Hf2SnN MAX phase (P63/mmc), element: Sn
functional: r²SCAN, calibrated
isomer shift of ¹¹⁹Sn: 1.93 mm/s